Crystal, Case, Method, Remark, Strain energy E_strain relative to the zero-stress cell [meV per formula unit], Mean biaxial stress (negative if compressive) [GPa]
TiO2 in the rutile structure, "pseudomorphic (001) layer, equibiaxial strain -2%, crystal symmetry P42/mnm", r²SCAN+rVV10, not checked against measurements, 31.3, -8.4